{"compound": "Mg2SnSiP4", "space_group": "I-4", "method": "r2SCAN", "energy of formation [eV/atom]": -0.47}
{"compound": "GePoO4", "space_group": "#141", "method": "r2SCAN+D4", "energy of formation [eV/atom]": -1.48}